Calculated properties

formula & space group & system & method & result \\
\hline
Cs2CuAlI6 & Fm-3m & - & GGA-PBE & lowest zone-center optical phonon frequency (negative if imaginary) -54.00 cm^-1 \\
Cd3STe2 & Cm & +2.4% biaxial strain in the (001) plane & PET-OMAD-S (machine-learned potential) & strain energy 7.610 meV/atom; mean biaxial stress (tension positive) 1.647 GPa \\
trigonal InScN2 & P3m1, #156 & - & GW (G0W0@PBEsol) & calculated minimum direct band gap 2.244 eV \\
Y6ScGaN8 & C2/m & - & GGA-PBE & hole effective mass (harmonic mean over directions) 0.414 m_e \\